Computed values

PET-MAD-S 1.6 (machine-learned potential) gives Cd7HgSe8 (P3m1) a bulk modulus of 48 GPa.
HSE06 gives SrCa₄CdS₆ (C2/m, No. 12) a formation energy of -2.03 eV/atom.
HSE12s predicts that Ag₂GaBTe₂Se₂ (C2, No. 5) has a theoretical band gap of 1.83 eV.
HSE06+D3(BJ) predicts that AgAuBr₂Cl₂ (P1̄, No. 2) (-1.5% biaxial strain in the (001) plane) has a theoretical band gap of 1.40 eV.
PET-MAD-S 1.6+D3(BJ) (machine-learned potential) gives Ba4Cl3FAt4 (I-42m) (remark: without LO-TO splitting) a highest zone-center phonon of 198 cm-1.
PBEsol gives BaPbF4 (P4/mmm) (remark: doubtful: two programs disagree under PBEsol) a static dielectric constant of 35.0.
r²SCAN gives K₂Al₂SeS₃ (P1, No. 1) a density of 2.038 g/cm³, a mean distance to the nearest neighbour of 2.490 Å, a lattice constant a of 5.904 Å, a lattice constant b of 7.081 Å, a lattice constant c of 7.087 Å and a mean distance from S to its 2 nearest neighbours of 2.250 Å.
PET-OMat-S (machine-learned potential) gives Pb₂FeNbO₆ (P4/mmm, No. 123) (remark: without LO-TO splitting) a highest zone-center phonon of 684 cm-1.
TASK gives Sc₂InYN₄ (P4mm, No. 99) a theoretical band gap of 1.25 eV.
r²SCAN predicts that FeRuB₂ (Imm2, No. 44) has a transverse speed of sound in a polycrystal of 4.428 km/s and an elastic Debye temperature of 696.6 K.
PET-OMat-S (machine-learned potential) gives Mg6Tl2N (Fm-3m) a formation energy of -0.25 eV/atom.
PET-OMat-S (machine-learned potential) gives MoCo2 (Immm) (+2% biaxial strain in the (001) plane) a lowest optical phonon at the zone centre (negative if imaginary) of 119.3 cm⁻¹.
r2SCAN+D3(BJ)-ATM predicts that Rb2SnBrI3 (Immm) has an electron effective mass of 0.13 m_e.
LDA predicts that HfZr₂S₂Se₄ (P3m1, No. 156) (at 1.5 GPa) has a theoretical smallest direct gap of 0.841 eV.
PBEsol predicts that rocksalt ZrN (Fm3̄m, No. 225) (+0.8% biaxial strain in the (110) plane) has a resistivity at 300 K of 11.8 μΩ cm. In experiments on unstrained ZrN (fcc, Fm-3m), the resistivity is 21 μΩ cm.
r²SCAN gives NaLa₂TaO₆ (P2₁/c, No. 14) (+3% uniaxial strain along [100]) an energy relative to the unstrained cell of 5.902 meV/atom and a uniaxial stress, positive in tension of 4.576 GPa.
TPSS gives L12 Ni3Co (Pm-3m) a volume of 10.5 Å³/atom.
r²SCAN gives Nb4CN3 (Cmm2) a density of 8.031 g/cm³, a mean distance to the nearest neighbour of 2.230 Å, a lattice constant a of 5.729 Å, a lattice constant b of 5.957 Å, a lattice constant c of 5.158 Å and a mean distance from the Nb site to its 6 nearest neighbours of 2.238 Å.
HSE06 predicts that Sr₂LaSi₆ (P6/mmm, No. 191) (remark: doubtful: it includes the strain energy of another functional's geometry) has a formation energy of -0.39 eV/atom.
WC gives MgYPd₄ (F4̄3m, No. 216) a density of states within about 0.2 eV of the Fermi level of 0.418 states/eV per atom.
PET-OMAD-S (machine-learned potential) predicts that ZrTaAg (P4/nmm, No. 129) has a shear modulus (Hill average) of 45.83 GPa, a Young's modulus (Hill average) of 122.8 GPa, an elastic constant C11 of 163.5 GPa, an elastic constant C12 of 115.0 GPa, an elastic constant C13 of 105.0 GPa and an elastic constant C33 of 175.5 GPa.
r²SCAN predicts that Y2WMo (P4mm) has a resistivity at 300 K of 33.7 μΩ cm.
MS-B86bl gives PtNi₅ (P6̄m2, No. 187) (-1.5% biaxial strain in the (0001) plane) a magnetic moment of 0.65 μB/atom.
vdW-DF gives La₂ScZn (P4mm, No. 99) a density of states within about 0.2 eV of the Fermi level of 1.326 states/eV per atom and a mean Fermi velocity of 2.550 10⁵ m/s.
HSE06 gives NiP (Cmcm, No. 63) (remark: without LO-TO splitting) a highest zone-center phonon of 311 cm-1.
PBEsol predicts that Ba3Ca5Cd2 (P1) has a theoretical band gap of 0.00 eV.
r2SCANh predicts that 2H-WSe₂ (P6₃/mmc, No. 194) (+4.5% biaxial strain in the (0001) plane, other dimensions held) has a theoretical band gap of 1.00 eV. Experimentally, unstrained WSe2 (2H, P63/mmc) has a band gap of 1.2 eV (bulk, indirect).
PBEsol gives GaAl₄P₂As₃ (I4̄m2, No. 119) (+0.75% uniaxial strain along [110]) (remark: without LO-TO splitting) a highest zone-center phonon of 427 cm-1.
PET-OMat-S (machine-learned potential) predicts that Ta₄Pt (C2/m, No. 12) has a shear modulus (Hill average) of 64.24 GPa, a Young's modulus (Hill average) of 174.4 GPa, a highest zone-centre vibration of the computed cell of 179.6 cm⁻¹, a Poisson's ratio (Hill average) of 0.357, a longitudinal speed of sound in a polycrystal of 4.081 km/s and a transverse speed of sound in a polycrystal of 1.923 km/s.
r²SCAN predicts that Au₅InP (P4/mmm, No. 123) has a formation energy of 0.05 eV/atom.
PBEsol gives Al₄PAs₂Sb (P4̄m2, No. 115) (remark: doubtful) a static dielectric constant of 11.9.
r²SCAN gives In₂AlP₂As (I4̄m2, No. 119) (at 1 GPa) a change in volume of -1.345 %.